* CsLuS2 (cesium lutetium sulfide) (P63/mmc, no. 194), at T = 300 K: r2SCAN+rVV10 median mean free path of heat-carrying phonons 27 nm, median phonon group velocity (heat-carrying modes) 2.0 km/s, median relaxation time τ of the heat carriers 15 ps
* Cs2SrCd2Te4 (cesium strontium cadmium telluride) (C2/m, no. 12), at T = 300 K: r2SCAN+rVV10 median mean free path of heat-carrying phonons 15 nm, median phonon group velocity (heat-carrying modes) 1.3 km/s, median relaxation time τ of the heat carriers 12 ps
* Sr3Y2UP6 (strontium yttrium uranium phosphide) (C2/m, no. 12), at T = 300 K: r2SCAN+rVV10 median mean free path of heat-carrying phonons 84 nm, median phonon group velocity (heat-carrying modes) 2.6 km/s, median relaxation time τ of the heat carriers 31 ps
* CdBiSe2I (C2/m, no. 12), at T = 300 K: r2SCAN+rVV10 median mean free path of heat-carrying phonons 8.9 nm, median phonon group velocity (heat-carrying modes) 1.4 km/s, median relaxation time τ of the heat carriers 6.7 ps
* PrP5 (praseodymium phosphide) (P21/m, no. 11), at T = 300 K: DFT-r2SCAN median mean free path of heat-carrying phonons 57 nm, median phonon group velocity (heat-carrying modes) 2.8 km/s, median relaxation time τ of the heat carriers 18 ps
* CuTaO3 (copper tantalum oxide) (C2/m, no. 12), at T = 300 K: DFT-r2SCAN median mean free path of heat-carrying phonons 47 nm, median phonon group velocity (heat-carrying modes) 2.2 km/s, median relaxation time τ of the heat carriers 21 ps
* NiCu2GeO4 (P2/m, no. 10), at T = 600 K: r2SCAN+U median mean free path of heat-carrying phonons 43 nm, median phonon group velocity (heat-carrying modes) 3.7 km/s, median relaxation time τ of the heat carriers 13 ps
* Gd2W2O9 (gadolinium tungsten oxide) (P-1, no. 2), at T = 600 K: DFT-r2SCAN median mean free path of heat-carrying phonons 9.6 nm, median phonon group velocity (heat-carrying modes) 2.4 km/s, median relaxation time τ of the heat carriers 3.5 ps